formula, symmetry, case, method, remark, E_surf [J/m²]
Cs2HfCl4Br2, C2/m, "(001) surface, 12.2 Å film", PET-MAD-S 1.6 (machine-learned potential), -, 0.06
TaNb6Co6(10-11) surface, R-3m, 8.4 Å thick film, r2SCAN, -, 3.00
HgZn3S4, P3m1, "(11-20) surface, 7.7 Å film", HSE06, -, 0.31
CaZnTeO5(010) surface, C2/c, 9.2 Å thick film, BEEF-vdW, doubtful: it includes the strain energy of another functional's geometry, 1.61
SrCo2Ga5(100) surface, Immm, 9.9 Å thick film, HSE12, doubtful: it includes the strain energy of another functional's geometry, 1.29
CdGa2SnO6(001) surface, C2/c, 11.1 Å thick film, MACE-MPA-0 (machine-learned potential), -, 0.92
CaIn2SnBi2, Pmc21, "(110) surface, 8.6 Å film", r2SCAN, "doubtful: the cells may differ in a second way, such as a distortion that only some of them made, so their differences needn't come from the stated change", 0.34
HfCu2Al(10-10) surface, P63/mmc, 3.6 Å thick film, rev-vdW-DF2, doubtful: it includes the strain energy of another functional's geometry, 2.28
Y3Ni2Zn, P4/mmm, "(101) surface, 12.9 Å film", PET-OMat-S (machine-learned potential), -, 1.26
K2TlCl3(001) surface, Immm, 20.0 Å thick film, PET-OMAD-S (machine-learned potential), -, 0.25
Ag3PTe4(100) surface, Pmn21, 17.3 Å thick film, r2SCAN+SOC, doubtful: it includes the strain energy of another functional's geometry, 0.23
LiFeAl2O6(010) surface, C2/m, 12.6 Å thick film, HISS, not the ground state; doubtful: it includes the strain energy of another functional's geometry, 1.51
RuCoCu2Al5(010) surface, Imm2, 18.5 Å thick film, r2SCAN, doubtful: it includes the strain energy of another functional's geometry, 1.46
TaNb2Si2(100) surface, P4/mbm, 13.4 Å thick film, HSE12, doubtful: it includes the strain energy of another functional's geometry, 2.74
ZrPt8(110) surface, I4/mmm, 11.9 Å thick film, HSE06, doubtful: it includes the strain energy of another functional's geometry, 1.85
CoNi2Cu2Al5(110) surface, P4mm, 6.1 Å thick film, PBEsol, -, 1.63
Ag7Cu3(101) surface, P4/mmm, 8.5 Å thick film, HSE06, doubtful: it includes the strain energy of another functional's geometry, 1.06
La3Pd3Ge(010) surface, Imm2, 8.6 Å thick film, HSE06, doubtful: it includes the strain energy of another functional's geometry, 1.04
hexagonal ZrO(10-11) surface, -, 5.2 Å thick film, r2SCAN, -, 1.69
TiNiSi-type TiPtGe(001) surface, -, 7.5 Å thick film, HSE06, doubtful: it includes the strain energy of another functional's geometry, 2.16
ZrTiO4(110) surface, I41md, 4.7 Å thick film, LDA, doubtful: it includes the strain energy of another functional's geometry, 1.16
YNiGe2, Cmcm, "(100) surface, 4.0 Å film", HSE06, doubtful: it includes the strain energy of another functional's geometry, 1.31
RbLaS2(11-20) surface, R-3m, 8.5 Å thick film, HSE06, -, 0.60
HfCoSi, I4/mmm, "(100) surface, 9.2 Å film", PBEsol, -, 2.71